Computed values

a-In2O3, O atom (neighbours In at 2.14 Å (which has 6 O), In at 2.16 Å (6 O), In at 2.16 Å (6 O), In at 2.20 Å (6 O)), non-defective cell, melt-quench realization 5, spectrum broadened by 1 eV, photon energies calibrated using the experimental ZnO peak by r²SCAN with half a core hole (remark: such values missed their lab check; a learned potential made the glass) => oxygen K-edge XAS onset (0.25 Mb cross-section threshold) 532.09 eV, O K-edge absorption centroid position in the 528–548 eV window 538.32 eV, energy of the 1st of 2 peaks in the oxygen K-edge X-ray absorption spectrum 534.2 eV, energy position of oxygen K-edge XANES peak 2 of 2 539.5 eV
the reaction chd* → cyclo[CH2CHCHCHCHCH]* + H* on Ir(111) precovered with 2.9 CH2CHCH2 per nm², 1.03 nm² cell, chd: 1,3-cyclohexadiene by RPBE//rev-vdW-DF2 (remark: the layer rearranges into a higher form than its reference, and a lower one may exist; the reactant is unbound in this method, so this means little) => energy barrier for the surface reaction from the adsorbed initial state 0.78 eV
the gas-phase ion-pair formation e⁻ + Mo(NtBu)2(NMe2) → Mo(NtBu)2⁻ + NMe2⁺ (rearranged) + e⁻ by B2GP-PLYP-D3(BJ)//ωB97X-D3(BJ) (remark: not checked against measurements) => 0 K thermochemical limit for the reaction 8.46 eV
reaction Ru(tmm)* → Ru* + tmm* on Al/Ru-terminated RuAl(110), tmm: trimethylenemethane by rev-vdW-DF2 => Ru–C distance in the transition state, breaking bond 2.64 Å, TS imaginary mode frequency with a frozen slab (absolute value) 162 cm^-1, net Bader charge of the adsorbate at the transition state -1.05 e, ZPE correction to the forward barrier 0.00 eV
hydrogen interstitial (H_i) in the vicinity of the interface between HfO2/SiO2 and Si0.75Ge0.25(001) coherently strained to silicon, 0.3 Å into the amorphous SiO2 from interface 4, the lower (001) face of Si0.75Ge0.25 against SiO2, bonded to 1 O at charge +1, bonded to 1 Si at charge -1 by HSE (remark: one site in one model; one charge is only metastable; its rebonding leaves an atom further out short of a bond; its depth differs with its charge; this method missed its lab check) => ε(+1/0) − E_VBM, Si0.75Ge0.25 1.00 eV, (+1/0) charge transition level below the CBM of Si0.75Ge0.25 -0.09 eV, E(+1/0) − EV, with EV of amorphous HfO2 4.50 eV, conduction band minimum of amorphous HfO2 minus the (+1/0) charge transition level 1.05 eV, E(+1/0) − EV, with EV of amorphous SiO2 5.08 eV, conduction band minimum of amorphous SiO2 minus the (+1/0) charge transition level 2.40 eV
2H-AlN, Ni at an interstitial site (Ni_i), +1 charge state with 1 unpaired spin, without phonon-carrier scattering, isotropic average by PBEsol (partly with r²SCAN force constants) + T-matrix and Boltzmann transport (remark: the same calculation in r2SCAN missed its lab check on dopants that give free carriers; the defect's scattering is probably a little low; leaves out scattering by the defect's spin or reorientation; sensitive to a small gap between the defect's levels) => defect density required to reduce the lattice thermal conductivity by 10% at 300 K 2.5e+18 cm^-3, defect density required to reduce the lattice thermal conductivity by 50% at 300 K 3.9e+19 cm^-3
an extra Al atom in amorphous HfAl2O5, charge +3, Fermi level at mid-gap, mean over cells' lowest sites by DD-PBE0 on r²SCAN geometries (remark: not checked against measurements; a learned potential made the glass; the glass settled further in some cells) => solution energy relative to a free aluminum atom -7.59 eV
Pt(CH2CHCH2)2* + H* → Pt(CH2CHCH2)* + CH3CHCH2* on Pt(111) by rev-vdW-DF2 (remark: the saddle is only one stage's, and another may be higher; DFT didn't follow the whole path) => Pt–C distance in the transition state, breaking bond 2.16 Å, forming C-H bond distance at the TS 1.48 Å, TS imaginary mode frequency with a frozen slab (absolute value) 911 cm^-1, net Bader charge of the adsorbate at the transition state 0.39 e, ZPE correction to the forward barrier 0.02 eV
amorphous ternary oxide containing indium and gallium in a mole ratio of 2 to 1, O atom (bonded to 2 In and 1 Ga at 1.89 to 2.18 Å), quenched, defect-free, sample ID 7 by r²SCAN with semicore states (remark: such values missed their lab check; a learned potential made the glass) => ¹⁷O QCC (C_Q) 3.40 MHz
amorphous In-Ga-Zn oxide (In:Ga:Zn = 2:3:1), O atom (bonded to 1 In and 2 Ga; 3.95 Å from the defect) at an O vacancy holding one H (charge -1; as H on metal; the missing O was bonded to 2 In and 2 Ga; nearest metals In at 1.6 Å, In at 2.1 Å, Ga at 2.2 Å, Ga at 2.3 Å and Zn at 3.4 Å) by LAK on r²SCAN geometries (remark: such values missed their lab check; a learned potential made the glass; metals trap two of the electrons, and in HSE06 such forms are almost never as stable as charge +1) => ¹⁷O QCC (C_Q) 5.52 MHz
fluorinated monoclinic HfO2(-111), with 18.3 F per nm², one impact of a neutral 25 eV Kr atom, incident along the normal, aimed at a point 0.1 Å from the highest Hf atom, on a line that passes 0.54 Å from F 1.8 Å above the top and 0.10 Å from Hf at the top, slab at 0 K, depths below the host's highest atom, negative above it by r²SCAN molecular dynamics (remark: one trajectory, not a mean) => projectile's kinetic energy 1.3 fs into the simulation 25.01 eV, projectile's kinetic energy 9.8 fs into the simulation 24.87 eV, projectile's kinetic energy 18.4 fs into the simulation 23.31 eV, projectile's kinetic energy 29.1 fs into the simulation 14.73 eV, projectile's kinetic energy 41.1 fs into the simulation 9.36 eV, projectile's kinetic energy 56.6 fs into the simulation 4.80 eV
surface-fluorinated monoclinic ZrO2(-111) (F coverage: 18.0 atoms/nm²), reaction Zr(NH3)* + 4 F* → Zr vacancy + ZrF4(NH3)(g) at a top Zr atom (originally bonded to 6 F; already out on the surface, 6.4 Å from its lattice site), on a reconstructed surface, cell area 1.33 nm² by ωB97M-V//r²SCAN+rVV10 (remark: not checked against measurements; includes a rearrangement of the surface; the surface has many rebuilt forms, and lower ones may exist; the surface is metastable, as it has a lower form) => energy change on desorption of the etch product 2.93 eV
wurtzite AlN with Li on 4.17% of the cation sites and Si on 8.33% of the cation sites, stress-free, one quasi-random Al42Si4Li2N48 cell, uniform polarization reversal through the layered hexagonal structure by r²SCAN+rVV10 => average anion displacement during polarization switching, measured against the cations 1.174 Å, mean effective charge of an anion over its switching displacement -2.97 e
BiSbTe3 (P2/m), Cr at an interstitial site (Cr_i), alloy with ordered site occupancies by r²SCAN+rVV10 with HSE06 band edges (remark: a lower state may be missing; a further charge may be stable; this method missed its lab check) => lowest stable charge state 0.00 e
the aqueous oxidation of the Ge-Si bond of GeH(OH)2-SiH3 (a cluster model of SiGe) by H2O2, 3 further explicit waters, etchant at 1 mol/L, multistep oxidation by r²SCAN-D4/SMD//B3LYP-D4 (remark: this method missed its lab check; ωB97M-V's barriers for Ge and SiGe are far above those from measured etch rates) => lg(k/s⁻¹) per bond from Eyring theory at 25 °C and c(etchant) = 1 mol/L 1.4
4H-SiC, Ru at an interstitial site (Ru_i), total magnetization (μB): 0 for q = +2, 1 for q = +1 by r²SCAN (remark: the carrier changes its orbital on the way; such barriers missed their lab check, and real ones can be far lower) => Marcus barrier for electron capture in charge state +2 0.33 eV, classical barrier for hole capture at charge state +1 (configuration-coordinate diagram) 0.82 eV, Marcus barrier for valence-band hole capture by the +1 charge state 1.62 eV
chlorinated rutile TiO2(110) (2.6 terminal Cl/nm², 2.6 bridging Cl/nm²), etch step *TiCl2 + HCl(g) → *TiCl2-Cl + H (on 1 O), where Cl is shared with Ti (HCl splitting its H-Cl bond), initial bond lengths of one Ti at the site: Ti–O 1.83, 1.84, 1.96, 2.01 Å and Ti–Cl 2.47, 2.50 Å, 1.15 nm² cell by ωB97M-V//r²SCAN+rVV10 (remark: not checked against measurements; includes the strain of a crowded layer; other bonds change too; sensitive to the slab's thickness; the product isn't quite the equation's) => reaction energy relative to the separated reactants -0.22 eV
InAlP2 (P-4m2) with Sn on 12.5% of the Al sites (1.4×10²¹ cm⁻³), ordered alloy, periodic array of neutral dopants, at the undoped r2SCAN lattice, no spin-orbit coupling by LAK on r²SCAN geometries (remark: not checked against measurements) => calculated average majority-spin in-gap impurity band energy relative to the VBM 2.05 eV, calculated E_bottom(in-gap impurity band, majority spin) − EV 1.78 eV, calculated energy from the top of the valence band to the top of the majority-spin impurity band within the bandgap 2.16 eV, degree of filling of the spin-majority impurity band in the forbidden gap 99 %, proportion of the impurity-induced majority-spin gap states residing on tin 30 %, combined contribution of the sites adjacent to the Sn dopant to the spin-majority defect band in the gap 47 %
HfSiO4 (I41/amd), Ba on Si's site by DD-RSH-CAM => nearest-neighbour Ba–O distance, charge state +3 2.34 Å, Ba off-site displacement, q = +3 0.91 Å, nearest-neighbour Ba–O distance, charge state +1 2.29 Å, Ba off-site displacement, q = +1 0.80 Å, nearest-neighbour Ba–O distance, charge state 0 2.27 Å, Ba off-site displacement, q = 0 0.84 Å
amorphous Ga-Zn oxide (Ga:Zn = 1:2), Ga atom (bonded to 5 O at 1.87 to 2.04 Å), defect-free, quenched sample 4 by LAK on r²SCAN geometries (remark: such values missed their lab check; a learned potential made the glass) => NQCC C_Q for Ga-71 -7.6 MHz
an O vacancy in amorphous In-Si-Zn oxide (In:Si:Zn = 3:1:2), 23 sampled sites that can trap electrons, Fermi level at the conduction band minimum by HISS (remark: a learned potential made the glass; not checked against measurements) => proportion of sites with equilibrium charge state 0 57 %, proportion of sites with equilibrium charge state +2 43 %
amorphous Ta2O5 surface at a coverage of 4.7 OH per nm², C atom (in C8H19N2Ta; bonded to N and 3 C) of the adsorbed product of the step O-H* + O-Ta(NtBu)(NEt2)2* → (O)2Ta(NtBu)(NEt2)* + HNEt2 (earlier: Ta(NtBu)(NEt2)3 binds at O-H and loses NEt2 as HNEt2), surface coverage 0.79 nm⁻² by HSE06 ΔSCF on r²SCAN+rVV10 geometries (remark: not checked against measurements; one small patch, and a learned potential made the glass; the surface is metastable, as it has a lower form; the product may have lower forms) => core-level C 1s binding-energy shift (relative to C bonded to N and 3 C in gaseous Ta(NtBu)(NEt2)3) -0.68 eV
MFM capacitor at V = 0 (film: Pca21 Hf0.5Zr0.5O2 (001), both electrodes: Mo (110)), bcc molybdenum constrained to the film's in-plane cell, ordered alloy 8 cationic layers thick held at -2% biaxial strain, one domain, sharp interfaces, polarization defined against the cubic fluorite parent by RPBE on r²SCAN+rVV10 geometries (remark: the same calculation in r2SCAN+rVV10 missed its lab check; includes any change in the interface's bonding) => Φn(P away from electrode) − Φn(P toward electrode) -0.24 eV
Si(100)-(2×1):H,NH2 with one of each on every dimer and all NH2 along the same edge of the row, C atom (bonded to 2 H, C and Ga; one of 3 alike) of intact adsorbed GaEt3, surface coverage 0.85 nm⁻² by HSE06 ΔSCF on r²SCAN+rVV10 geometries (remark: not checked against measurements) => core-level C 1s binding-energy shift relative to C bonded to 2 H, C and Ga in gaseous GaEt3 -2.05 eV
amorphous Ga-Zn oxide (Ga:Zn = 1:1), O atom (of a hydroxyl; neighbours Ga at 1.93 Å (which has 5 O), Zn at 2.02 Å (5 O), Zn at 2.14 Å (4 O); H at 0.983 Å; 0.98 Å from the defect) at interstitial H (charge +1; as a hydroxyl; nearest metals Zn at 2.3 Å, Ga at 2.6 Å, Ga at 2.6 Å, Zn at 2.6 Å and Zn at 2.7 Å) by HSE06 ΔSCF on r²SCAN geometries (remark: a learned potential made the glass; without the cell's charged background, about 0.2 eV higher per unit of positive charge) => O 1s core-level binding energy shift relative to the O average in the defect-free film 1.16 eV
SiHCl3(ads) on Si-terminated t-MoSi2(112) (Mo precoverage = 19.4 nm⁻²), simulation cell of 1.24 nm² in the surface plane by r²SCAN+rVV10//rev-vdW-DF2 (remark: the same calculation in rev-vdW-DF2 missed its lab check on clean surfaces; an adsorbed state may be short-lived; it may split as it lands) => adsorption energy E_ads (negative = bound) -1.28 eV
amorphous 5:1:6 indium-gallium-zinc oxide, O atom (neighbours Zn at 1.88 Å (which has 3 O), In at 2.06 Å (4 O), In at 2.12 Å (5 O); 2.43 Å from the defect) at an O vacancy (charge +2; the missing O was bonded to 3 In and 1 Ga; nearest metals In at 2.4 Å, In at 2.5 Å, Ga at 2.6 Å, In at 2.8 Å and Zn at 3.4 Å) by r²SCAN (remark: not checked against measurements; a learned potential made the glass; without the cell's charged background, about 0.2 eV higher per unit of positive charge; with the core hole its sign may differ) => initial-state chemical shift of the O 1s binding energy from its mean in the defect-free film 0.28 eV, O 1s binding energy shift in the initial-state approximation, relative to the same atom without the defect 0.68 eV
Cd-substituted SiGe (F-43m, 3.12% Cd occupancy on the Ge site, 7.3×10²⁰ cm⁻³), neutral dopants arranged periodically in an ordered alloy, fixed undoped r2SCAN cell, without spin-orbit interaction by HSE06 on r²SCAN geometries (remark: not checked against measurements; its carriers are neither clearly free nor bound) => L-valley offset from the conduction band edge in the undoped material 0.427 eV, doping-induced shift of the L valley relative to the conduction band edge 0.016 eV
wurtzite GaN, complex formed by B replacing Ga and Sc replacing Ga (BGa–ScGa), charge +1, spin 1/2, about Cs symmetry, nucleus: Sc with 4 N at 2.05 to 2.16 Å, part of the defect, 3.17 Å from the atom with the most spin by PBEsol on HSE06 geometries (remark: not checked against measurements) => e²qQ/h of ⁴⁵Sc -10.8 MHz
the gas-phase ligand exchange NiHCl + SiH4 → NiH2 + SiH3Cl by ωB97M-V//ωB97X-D3(BJ) (remark: not checked against measurements; the saddle lies below the separated products) => activation enthalpy ΔH‡ at 298 K for the triplet pathway from isolated reactants 49.8 kJ mol⁻¹
P at the coincidence interface of Ru(0001) with two sheets of graphene, substituting for Ru 1.2 Å from the interface plane, one solute atom per 0.82 nm², matched at 13:16 surface cells, rotated by 13.9°, graphene strained by -1% and -1% by r²SCAN+rVV10 (remark: not checked against measurements; an idealized interface, with no sites tried inside the graphene) => solute segregation energy, referenced to a substitutional site in bulk Ru (negative values favour segregation) -1.76 eV
reaction [CH3][N]1[SiH]2[N]([CH3])[C]12[CH3]* → cyclo[C(CH3)N(CH3)SiHN(CH3)]* on Ni(111) by r²SCAN+rVV10//rev-vdW-DF2 (remark: the same calculation in rev-vdW-DF2 missed its lab check; it probably has a faster way to split; further bonds break past the saddle; the top lies below the separated reactants or products) => energy barrier for the surface reaction from the adsorbed initial state 0.57 eV, Ea,app (from the gas-phase reactant) -3.33 eV